DFT results

Crystal & Space group & Functional & Remark & Energy of mixing from PbCd3SSe3 and PbZn3SSe3 in the Pmm2 structure [meV/atom] \\
\hline
monoclinic PbZnCd₂SSe₃ & Pm & r2SCAN & doubtful: the cell and its end members may not have kept one structure & -2.872 \\